Computed values

Compound	Functional	Remark	Valence offset (film less substrate) [eV]	Conduction offset (film less substrate) [eV]
rhombohedral antimony telluride (0001)/cubic magnesium stannide (111) heterojunction	r2SCAN+rVV10 with HSE06 band edges	-	-0.782	-0.612
zircon-type thorium silicate (100)/indium monoselenide (0001) [P63/mmc] heterojunction	r2SCAN+rVV10 with HSE06 band edges	-	-2.59	3.09
scheelite-type calcium tungstate (001)/cubic indium oxide (100) heterojunction	r2SCAN+rVV10 with HSE06 band edges	-	-0.729	2.25
cubic strontium titanate (100)/silicon carbide (100) [F-43m] heterojunction, fit 2	r2SCAN+rVV10 with HSE06 band edges	-	-1.96	-0.847
orthorhombic AlGaN2(100) [wurtzite (11-20)]/orthorhombic InGaN2(010) [wurtzite (10-10)] heterojunction	r2SCAN+rVV10 with HSE06 band edges	-	-0.356	2.44
tetragonal zinc germanium phosphide (110)/monoclinic barium orthotitanate (10-1) heterojunction	r2SCAN+rVV10 with HSE06 band edges	-	3.45	-0.443
cubic lead sulfide (100)/cubic strontium zirconate (100) heterojunction, fit 3	r2SCAN+rVV10 with HSE06 band edges	-	2.30	-2.10
cubic potassium bromide (100)/cubic Li2AgSb(100) heterojunction	r2SCAN+rVV10 with HSE06 band edges	-	-5.12	-0.273
tetragonal lithium hydroxide (001)/antifluorite sodium telluride (110) heterojunction	r2SCAN+rVV10 with HSE06 band edges	-	-2.49	0.975
Pnnm CaCl2(110) on R-3m KDyS2(10-14)	r2SCAN+rVV10 with HSE06 band edges	4f levels left out	-2.05	1.84
trigonal SrMg2Bi2(0001)/trigonal CaMg2Bi2(0001) heterojunction, fit 2	r2SCAN+rVV10 with HSE06 band edges	-	-0.0933	-0.0989
cubic zinc selenide (110)/orthorhombic antimony trisulfide (100) heterojunction, fit 2	r2SCAN+rVV10 with HSE06 band edges	-	-0.156	0.401
Fm-3m BaS(100) on Fm-3m SrS(100)	r2SCAN+rVV10 with HSE06 band edges	-	0.0938	-0.257
C2/m Ga4GeO8(20-1) on R-3 CaPtF6(12-32), fit 2	r2SCAN+rVV10 with HSE06 band edges	-	0.405	0.00680
hexagonal zinc oxide (10-10)/tetragonal SrAu2O4(100) heterojunction	r2SCAN+rVV10 with HSE06 band edges	-	0.0482	-0.559
Fm-3m CaF2(110) on P21/c LaTaO4(100)	r2SCAN+rVV10 with HSE06 band edges	-	-2.48	2.02
tetragonal zinc phosphide (001)/rhombohedral NaErS2(10-14) heterojunction	r2SCAN+rVV10 with HSE06 band edges	4f levels left out	2.48	0.510
tetragonal tin dioxide (100)/orthorhombic strontium pyrotantalate (010) heterojunction	r2SCAN+rVV10 with HSE06 band edges	-	-1.44	-2.94
tetragonal magnesium silicon arsenide (110)/orthorhombic bismuth metasilicate (110) heterojunction	r2SCAN+rVV10 with HSE06 band edges	-	2.27	0.294
cubic gallium arsenide (110)/rhombohedral bismuth ferrite (11-20) heterojunction	r2SCAN+rVV10 with HSE06 band edges	-	2.24	0.166
P-3m1 MgBr2(0001) on P-4m2 HgCdTe2(100) [zincblende (110)], fit 4	r2SCAN+rVV10 with HSE06 band edges	-	-2.66	2.37
cubic sodium chloride (100)/cubic aluminum phosphide (100) heterojunction	r2SCAN+rVV10 with HSE06 band edges	-	-3.87	0.547
tetragonal zinc fluoride (110)/cubic copper(I) iodide (110) heterojunction	r2SCAN+rVV10 with HSE06 band edges	-	-4.84	-1.25
NaCl-type sodium iodide (100)/tetragonal Ca4As2O(001) heterojunction	r2SCAN+rVV10 with HSE06 band edges	-	-1.84	0.772
hexagonal beryllium oxide (10-10)/trigonal magnesium antimonide (10-11) heterojunction	r2SCAN+rVV10 with HSE06 band edges	-	-4.97	4.11
cubic cadmium sulfide (110)/orthorhombic scandium aluminate (001) heterojunction, fit 2	r2SCAN+rVV10 with HSE06 band edges	-	1.26	-3.17
B1 cadmium oxide (100)/cubic strontium titanate (100) heterojunction	r2SCAN+rVV10 with HSE06 band edges	-	0.00128	-2.46
ε-GaSe(0001)/orthorhombic YCuS2(100) heterojunction	r2SCAN+rVV10 with HSE06 band edges	-	0.550	-0.321
cubic lanthanum hafnate (110)/cubic gallium phosphide (110) heterojunction	r2SCAN+rVV10 with HSE06 band edges	-	-2.66	1.04
monoclinic gallium(III) selenide (010)/cubic silicon(110) heterojunction	r2SCAN+rVV10 with HSE06 band edges	-	-1.04	-0.100
tetragonal zinc silicon arsenide (110)/cubic gallium nitride (110) heterojunction	r2SCAN+rVV10 with HSE06 band edges	-	1.49	0.176
tetragonal magnesium fluoride (100)/trigonal beryllium fluoride (10-10) heterojunction	r2SCAN+rVV10 with HSE06 band edges	-	0.186	-1.25